[DD-PBE0 on HSE06 geometries] 4H-SiC, phosphorus–nitrogen defect pair (P_Si–N_i), 4H polytype, charge +1, spin 1/2, on the quasi-cubic site of Si, about C1 symmetry, nucleus: C with 1 P at 1.79 Å and 3 Si at 1.88 to 1.95 Å, 2.7 Å from the atom with the most spin: isotropic HFCC for ¹³C = 19.3 MHz, axial component b of the carbon-13 hyperfine tensor (A∥ = a + 2b) = 3.37 MHz, local spin population from Voronoi analysis = 0.030 electrons